Computed values

bare InP(110), surface In atom (bonded to 3 P, and to O of the adsorbate; 2.6 Å below the adsorbate-free surface's top heavy atom) beside reacted RuO4 (split into O3Ru (on In and P) and O (on In and P)), coverage 0.68 per nm² by r2SCAN ΔSCF on r2SCAN+rVV10 geometries (remark: its lab check passed, but had no case like this; other products may be lower) -> ΔEB(In 3d5/2) relative to the substrate line 0.25 eV, initial-state contribution to the In 3d5/2 core-level shift relative to the substrate peak 0.07 eV, final-state contribution to the In 3d5/2 core-level shift relative to the substrate peak 0.18 eV